vdW-DF3-opt2 predicts that Ge substituting for B in In3BN4 (P-43m) (1 in 8) (remark: doubtful: it includes the strain energy of another functional's geometry) has a ΔE_sub of 0.31 eV.